DFT results

Mo4VSi3, (101) thin film, about 11 Å thick (on the ordered crystal's own axes), with Nb for the outermost Mo / DFT (PBEsol) / work function 4.1 eV
rhombohedral ZnCuPt2 [R-3m, no. 166], neutral Zn-site vacancy, 36-atom cell, from the pure elements / HSE06 hybrid DFT (remark: doubtful: it includes the strain energy of another functional's geometry) / defect formation energy 1.0 eV
SbAlTe3 [P-1], (001) surface, 21.5 Å film / HSE06 hybrid DFT (remark: doubtful: it includes the strain energy of another functional's geometry) / surface energy 0.0 J/m2
Pd3AgO6 [Cmmm] / DFT (PBEsol) / theoretical band gap 0.0 eV
triclinic Al4Ni3Ru3Nb2 [P1, no. 1], neutral antisite Ni on the Ru sublattice (site 2 of 3), 36-atom cell, from the pure elements / HSE06 hybrid DFT (remark: doubtful: it includes the strain energy of another functional's geometry) / defect formation energy 1.1 eV
monoclinic WNbHf2C4 [C2/m, no. 12], (010) surface, 7.9 Å film / DFT-LDA / work function 3.9 eV
trigonal thallium aluminum molybdate (TlAlMo2O8) [P-3m1, no. 164], neutral Mo-site vacancy, 36-atom cell / OFR2 / net spin moment of the cell 6 μB / largest spin moment on one atom 1.603 μB
GaRh3, (111) thin film, about 13 Å thick, with In for the outermost Ga / DFT (PBEsol) / mean distance to the nearest neighbour 2.643 Å / height between the outermost atoms 11.71 Å / distance from a replaced site to the nearest atom of the rest of the film 2.719 Å
hexagonal CrMoW2N4 [P-6m2, no. 187], (11-20) surface, 5.6 Å film / DFT (PBEsol) / surface energy 2.5 J/m2
trigonal Zn2HgS3 [P3m1, no. 156], (11-20) surface, 9.7 Å film / HSE06 hybrid DFT / mean distance to the nearest neighbour 2.338 Å / distance between the film's outermost nuclei 8.663 Å / shortest distance between two atoms 2.257 Å
tetragonal ordered HgSn0.5Si0.5As2 [I-4, no. 82], Al substitutional on Hg (site 2 of 2), 1 in 8 / r2SCAN meta-GGA / substitution energy -0.3 eV
orthorhombic PtFr2Te2 [Immm, no. 71], neutral Fr-site vacancy, 35-atom cell, from the pure elements / r2SCAN meta-GGA / defect formation energy 2.1 eV
Y3AgIn5 [P31m], neutral In interstitial, 27-atom cell, from the pure elements / DFT (PBEsol) / defect formation energy 2.6 eV
cubic InCuPdHf [F-43m, no. 216], (110) surface, 13.6 Å film / HSE06 hybrid DFT (remark: doubtful: it includes the strain energy of another functional's geometry) / surface energy 1.6 J/m2
triclinic ordered Mg0.5Cd0.25Hg0.25Te0.75Se0.25 [P1, no. 1] / DFT (PBEsol) / hole mass (harmonic mean over directions) 0.245 m_e / shear modulus (Hill average) 13.16 GPa / Young's modulus (Hill average) 35.64 GPa / highest zone-centre vibration of the computed cell 276.0 cm⁻¹ / energy of mixing from Mg2CdHgTe4 and Mg2CdHgSe4 in the I-4 structure 5.349 meV/atom / Poisson's ratio (Hill average) 0.354
monoclinic ULi2Br6 [C2/m, no. 12], (010) surface, 11.7 Å film / PBEsol+U / electron affinity 4.0 eV
SnGe7C2 [I-4m2], (100) surface, 3.7 Å film / HSE06 hybrid DFT (remark: doubtful: it includes the strain energy of another functional's geometry) / surface energy 0.7 J/m2
triclinic NiAlMo8W2 [P-1, no. 2] / EAM (force field) / bulk modulus 220 GPa
monoclinic KH3O2 [P2_1/c, no. 14], neutral H-site vacancy (site 1 of 3), 24-atom cell / LAK (remark: doubtful) / theoretical widest gap near the Fermi level 2.523 eV
MgZnO2 [P2/m], neutral F interstitial, 32-atom cell, from the pure elements / HSE06 hybrid DFT (remark: doubtful: it includes the strain energy of another functional's geometry) / defect formation energy 3.2 eV
orthorhombic ordered In0.6Ga0.4As0.6Sb0.4 [Imm2, no. 44], (010) surface, 6.5 Å film / r2SCAN meta-GGA / surface energy 0.6 J/m2
orthorhombic ordered Ga0.75Al0.25P0.75As0.25 [Pmm2, no. 25], neutral antisite As on the P sublattice (site 4 of 6), 32-atom cell / HSE06 hybrid DFT / theoretical widest gap near the Fermi level 2.088 eV / theoretical gap between filled and empty levels 2.088 eV
alpha-strontium metasilicate [C2/c, no. 15], Ni substitutional on Si (site 2 of 2), 1 in 6 / HSE06 hybrid DFT / lattice constant a 12.53 Å / lattice constant b 7.241 Å / lattice constant c 10.85 Å / mean distance from the doped site to its 4 nearest neighbours 1.784 Å / change in volume per atom 1.536 %
monoclinic Ni5Pd2Pt2 [C2/m, no. 12], (100) surface, 20.8 Å film / HISS / theoretical band gap 0.0 eV